r2SCAN with HSE06 band edges predicts that O substituting for N in Sr2CrN3 (space group P-1) (most favourable growth environment for this defect, position 2i, (x, y, z) = (0.4, 0.84, 0.91)) (remark: further charges may be stable) has a formation energy with the Fermi level at midgap of 0.66 eV.